orthorhombic TbNiSn (space group Pnma)
functional: DFT-r2SCAN
G: 45.8 GPa
modulus of elasticity: 119 GPa
Poisson's coefficient ν: 0.30
density: 9.17 g cm⁻³
bulk modulus: 96.0 GPa
universal elastic anisotropy index: 0.45

TlC6OF5 (space group P-1)
functional: r2SCAN+rVV10
G: 6.6 GPa
modulus of elasticity: 17.7 GPa
Poisson's coefficient ν: 0.33
density: 3.89 g cm⁻³
bulk modulus: 16.6 GPa
universal elastic anisotropy index: 4.0

orthorhombic BaLaCuTe2Se (space group Cmcm)
functional: r2SCAN+rVV10
G: 25.4 GPa
modulus of elasticity: 64.0 GPa
Poisson's coefficient ν: 0.26
density: 6.08 g cm⁻³
bulk modulus: 44.1 GPa
universal elastic anisotropy index: 0.33

monoclinic Sc4SnO (space group C2/c)
functional: DFT-r2SCAN
G: 42.1 GPa
modulus of elasticity: 108 GPa
Poisson's coefficient ν: 0.28
density: 4.49 g cm⁻³
bulk modulus: 78.0 GPa
universal elastic anisotropy index: 1.1